Computed values

single Si adatom on bare Si(100), with buckled dimers (p(2×2)) by transition-state theory on r2SCAN+rVV10 (remark: this method missed its lab check on barriers; the search for paths was incomplete; a saddle lies slightly off the traced path; probably depends on the cell's size) → site-to-site jump frequency per path along the second-easiest direction at 25 °C 3.5e-08 s⁻¹, site-to-site jump frequency per path along the second-easiest direction at 100 °C 0.00051 s⁻¹, site-to-site jump frequency per path along the second-easiest direction at 250 °C 29 s⁻¹, site-to-site jump frequency per path along the second-easiest direction at 400 °C 12000 s⁻¹
F adatom on W(110) by transition-state theory on r2SCAN+rVV10 (remark: this method missed its lab check on barriers) → site-to-site jump frequency per path along the second-easiest direction at 25 °C 4.8e+09 s⁻¹, site-to-site jump frequency per path along the second-easiest direction at 100 °C 2e+10 s⁻¹, site-to-site jump frequency per path along the second-easiest direction at 250 °C 9.7e+10 s⁻¹, site-to-site jump frequency per path along the second-easiest direction at 400 °C 2.4e+11 s⁻¹
single Ir atom adsorbed on Mo(110) precovered with a (2×1) half monolayer of O in threefold hollows by transition-state theory on rev-vdW-DF2 with r2SCAN+rVV10's prefactor (remark: the same calculation in r2SCAN+rVV10 missed its lab check on barriers; the adatom is metastable, as it's lower once it enters or rearranges the surface; the prefactor is assumed, and may be tenfold off) → site-to-site jump frequency per path along the second-easiest direction at 25 °C 2.8e-15 s⁻¹, site-to-site jump frequency per path along the second-easiest direction at 100 °C 7e-10 s⁻¹, site-to-site jump frequency per path along the second-easiest direction at 250 °C 0.0010 s⁻¹, site-to-site jump frequency per path along the second-easiest direction at 400 °C 2.6 s⁻¹
a single Mn adatom on bare AlN(10-10) by transition-state theory on HSE06//r2SCAN+rVV10 with r2SCAN+rVV10's prefactor (remark: the same calculation in r2SCAN+rVV10 missed its lab check on barriers; the prefactor is assumed, and may be tenfold off) → site-to-site jump frequency per path along the second-easiest direction at 25 °C 1.4e-08 s⁻¹, site-to-site jump frequency per path along the second-easiest direction at 100 °C 0.00016 s⁻¹, site-to-site jump frequency per path along the second-easiest direction at 250 °C 7.3 s⁻¹, site-to-site jump frequency per path along the second-easiest direction at 400 °C 2700 s⁻¹